First-principles data

We ran PBE0-D3(BJ) on r²SCAN+rVV10 geometries on the reaction Si-O + NH3 → Si-NH2 + H-O of one molecule with one Si-O bond in Y2Si2O7 with an amorphous structure (single site picked for low TS energy, d(Si–O) = 1.61 Å, attacked Si coordination 4 O, leaving O coordination 1 Si + 2 Y, angles to the bond at that O = 88°, 141°) (remark: a learned potential made the glass; the attacked bond doesn't fully break) and found that its calculated Γ-point electronic gap of the cell in the reaction's final state is 6.73 eV.
We ran r²SCAN+rVV10 on the reaction Si-H + HBr → Si-Br + H2 of one molecule with one Si-H bond in silicon-rich hydrogenated amorphous silicon nitride (SiN:H) with 13% H (modelled as Si52N56H16) (at one 1.49 Å bond picked as typical, with the attacked Si bonded to 2 H and 2 N, and the leaving H to 1 Si) (remark: the glass is a bond-switching model) and found that its calculated HOMO–LUMO gap at Γ of the initial molecule-free cell is 2.51 eV, its calculated Eg (supercell, Γ, pre-reaction complex) is 2.52 eV, its calculated HOMO–LUMO gap of the transition-state cell at Γ is 2.49 eV and its calculated Γ-point electronic gap of the cell in the reaction's final state is 2.48 eV.
When the reaction Ge-Ge + H2 → Ge-H + H-Ge of one molecule with one Ge-Ge bond in GeSe with an amorphous structure (one typical site, d(Ge–Ge) = 2.55 Å, attacked Ge bound to 2 Se + 2 Ge, leaving Ge to 3 Se + 1 Ge, ∠(attacked–leaving–neighbor) = 105°, 115°, 132°) is calculated with PBE0-D3(BJ) on r²SCAN+rVV10 geometries (remark: a learned potential made the glass; a higher saddle may lie on the way), the calculated HOMO–LUMO gap of the transition-state cell at Γ is 1.91 eV.
When the reaction Ge-S + NH3 → Ge-NH2 + H-S of one molecule with one Ge-S bond in GeS2 with an amorphous structure (single site chosen for a low-energy product: bond length 2.42 Å, Ge under attack with 2 S neighbors, departing S with 2 Ge neighbors and a bond angle of 89°) is calculated with PBE0-D3(BJ) on r²SCAN+rVV10 geometries (remark: a learned potential made the glass), the calculated HOMO–LUMO gap at Γ of the initial molecule-free cell is 3.00 eV and the calculated Eg (supercell, Γ, pre-reaction complex) is 3.06 eV.